Simulation summary

Q: What does PET-OMat-S (machine-learned potential) give for a (10-11)-oriented Hf10Ga6C surface in P-31m, No. 162 (8.7 Å slab)?
A: The surface energy γ is 1.75 J/m².

Q: What does PET-MAD-S 1.6 (machine-learned potential) give for a (010)-oriented TiIrGe surface in Pnma, No. 62 (7.9 Å slab)?
A: The surface energy γ is 2.14 J/m².

Q: What does vdW-DF3-opt1 give for a (110)-oriented Hf2Zr2NbN5 surface in I4mm, No. 107 (9.0 Å slab) (remark: doubtful: it includes the strain energy of another functional's geometry)?
A: The surface energy γ is 1.75 J/m².

Q: What does HISS give for the (11-20) surface of CsNaPH in P3m1 (5.1 Å film) (remark: doubtful: it includes the strain energy of another functional's geometry)?
A: The surface energy γ is 0.27 J/m².

Q: What does HSE06 give for the (010) surface of WTiO4 in P21212 (9.9 Å film) (remark: doubtful: it includes the strain energy of another functional's geometry)?
A: The surface energy γ is 0.31 J/m².

Task: estimate the LDA result for a (110)-oriented Ti3Cu2Ga surface in P4/mmm, No. 123 (7.9 Å slab) (remark: doubtful: it includes the strain energy of another functional's geometry).
Answer: surface energy γ 2.03 J/m²

Q: What does r²SCAN give for a (11-20)-oriented Co2AgCu surface in R3m, No. 160 (3.9 Å slab)?
A: The surface energy γ is 1.65 J/m².

Q: What does TM give for a (001)-oriented BaMgAg surface in Pnma, No. 62 (17.9 Å slab) (remark: doubtful: it includes the strain energy of another functional's geometry)?
A: The surface energy γ is 0.71 J/m².

Task: estimate the PBEsol result for a (100)-oriented RuCo2Ni3Al6 surface in P2/m, No. 10 (12.1 Å slab).
Answer: surface energy γ 2.18 J/m²

Task: estimate the PBEsol result for the (001) surface of Ti5VRh6 in Immm (12.1 Å film).
Answer: surface energy γ 2.42 J/m²

Task: estimate the BEEF-vdW result for the (001) surface of Ti5VGa6 in Immm (11.7 Å film) (remark: doubtful: it includes the strain energy of another functional's geometry).
Answer: surface energy γ 1.39 J/m²

Task: estimate the HISS result for the (110) surface of NiSe2 in I41/amd (9.7 Å film) (remark: doubtful: it includes the strain energy of another functional's geometry).
Answer: surface energy γ 0.36 J/m²

Q: What does r2SCAN+rVV10 give for a (11-20)-oriented Co3Zn surface in P-6m2, No. 187 (3.8 Å slab) (remark: doubtful: it includes the strain energy of another functional's geometry)?
A: The surface energy γ is 2.39 J/m².

Q: What does r2SCAN+D4 give for the (110) surface of La5As4S in I4/mmm (12.1 Å film)?
A: The surface energy γ is 0.72 J/m².

Task: estimate the MACE-MPA-0 (machine-learned potential) result for a (010)-oriented CaMg5Ag2 surface in Immm, No. 71 (8.7 Å slab).
Answer: surface energy γ 0.66 J/m²

Task: estimate the PBEsol+D3 result for a (11-20)-oriented BaAu2Sn surface in R-3m, No. 166 (11.9 Å slab) (remark: doubtful: it includes the strain energy of another functional's geometry).
Answer: surface energy γ 0.89 J/m²